First-principles data

Li3DyBi2S6 (space group C2/m) by DFT-r2SCAN -> electron effective mass mn* (density of states) 1.0 m0, electron effective density of states (Nc) at 300 K 2.5e+19 cm^-3, energy difference between the first and second conduction bands 0.65 eV, mh* 0.48 m0, effective hole mass for density of states calculations 0.66 m0, effective density of states for holes at T = 300 K 1.4e+19 cm^-3